First-principles data

1. ScTaCo$_{2}$Bi$_{2}$ [Pmn2$_{1}$, #31]: PBEsol minimum optical phonon frequency ω$_{min}$ at the Γ point (imaginary modes negative) 72.44 cm⁻¹
2. Y2IrNi [Amm2]: PBEsol minimum optical phonon frequency ω$_{min}$ at the Γ point (imaginary modes negative) 102.4 cm⁻¹
3. Ni4Zn3Ge [I4/mmm]: MACE-MPA-0 (machine-learned potential) minimum optical phonon frequency ω$_{min}$ at the Γ point (imaginary modes negative) 123.1 cm⁻¹
4. Hf$_{5}$Ru$_{4}$Co [P4/mmm, #123]: PET-OMat-S (machine-learned potential) minimum optical phonon frequency ω$_{min}$ at the Γ point (imaginary modes negative) 44.69 cm⁻¹
5. BaZrNb$_{2}$O$_{8}$ [P-3m1, #164]: MACE-MPA-0 (machine-learned potential) minimum optical phonon frequency ω$_{min}$ at the Γ point (imaginary modes negative) -50.45 cm⁻¹
6. MgTa$_{4}$Rh$_{5}$ [P4/mmm, #123]: SevenNet-l3i5 (machine-learned potential) minimum optical phonon frequency ω$_{min}$ at the Γ point (imaginary modes negative) 28.48 cm⁻¹
7. Ba$_{3}$MgAg$_{2}$ [P4/mmm, #123]: SevenNet-l3i5 (machine-learned potential) minimum optical phonon frequency ω$_{min}$ at the Γ point (imaginary modes negative) 32.09 cm⁻¹
8. IrZnGa [P-62m, #189]: PBEsol minimum optical phonon frequency ω$_{min}$ at the Γ point (imaginary modes negative) 63.80 cm⁻¹
9. NiAl$_{12}$ [Im-3, #204]: MACE-MPA-0 (machine-learned potential) minimum optical phonon frequency ω$_{min}$ at the Γ point (imaginary modes negative) 105.3 cm⁻¹
10. Ru$_{3}$Ni [P-6m2, #187]: PBEsol minimum optical phonon frequency ω$_{min}$ at the Γ point (imaginary modes negative) 131.4 cm⁻¹
11. HfZrNb$_{2}$Si$_{2}$ [I4mm, #107]: PET-OMAD-S (machine-learned potential) minimum optical phonon frequency ω$_{min}$ at the Γ point (imaginary modes negative) 110.1 cm⁻¹
12. CuBiO$_{3}$ [P2$_{1}$/c, #14]: MACE-MPA-0 (machine-learned potential) minimum optical phonon frequency ω$_{min}$ at the Γ point (imaginary modes negative) 45.69 cm⁻¹
13. ZrP$_{2}$O$_{6}$F$_{2}$ [P-3m1, #164]: SevenNet-l3i5+D3(BJ) (machine-learned potential) minimum optical phonon frequency ω$_{min}$ at the Γ point (imaginary modes negative) 42.19 cm⁻¹
14. Na4LiI5 [Immm]: PET-MAD-S 1.6 (machine-learned potential) minimum optical phonon frequency ω$_{min}$ at the Γ point (imaginary modes negative) -75.51 cm⁻¹
15. InGaAl3P5 [R3m]: PBEsol minimum optical phonon frequency ω$_{min}$ at the Γ point (imaginary modes negative) 48.15 cm⁻¹
16. Co$_{2}$Ni$_{3}$Al$_{2}$ [C2/m, #12]: MEAM (force field) minimum optical phonon frequency ω$_{min}$ at the Γ point (imaginary modes negative) 149.2 cm⁻¹
17. TlCl$_{2}$Br [Cm, #8]: PET-OMat-S+D3(BJ) (machine-learned potential) minimum optical phonon frequency ω$_{min}$ at the Γ point (imaginary modes negative) 33.15 cm⁻¹
18. In2TeMoO8 [Cmmm]: PBEsol minimum optical phonon frequency ω$_{min}$ at the Γ point (imaginary modes negative) -370.1 cm⁻¹
19. FrScSe$_{2}$ [P6$_{3}$/mmc, #194]: PET-MAD-S 1.6 (machine-learned potential) minimum optical phonon frequency ω$_{min}$ at the Γ point (imaginary modes negative) 30.70 cm⁻¹
20. CaMg$_{2}$Y$_{3}$ [P4/mmm, #123]: PBEsol minimum optical phonon frequency ω$_{min}$ at the Γ point (imaginary modes negative) 74.70 cm⁻¹
21. Pt3Al2 [P63/mmc]: PET-OMat-S (machine-learned potential) minimum optical phonon frequency ω$_{min}$ at the Γ point (imaginary modes negative) -29.52 cm⁻¹
22. Na$_{2}$PtI$_{6}$ [R-3, #148]: PET-OMat-S+D3(BJ) (machine-learned potential) minimum optical phonon frequency ω$_{min}$ at the Γ point (imaginary modes negative) 38.32 cm⁻¹
23. SrLaTeSe [R3m]: PET-OMat-S (machine-learned potential) minimum optical phonon frequency ω$_{min}$ at the Γ point (imaginary modes negative) 97.50 cm⁻¹
24. CaTi2Ir3 [P4/mmm]: PET-MAD-S 1.6 (machine-learned potential) minimum optical phonon frequency ω$_{min}$ at the Γ point (imaginary modes negative) 62.73 cm⁻¹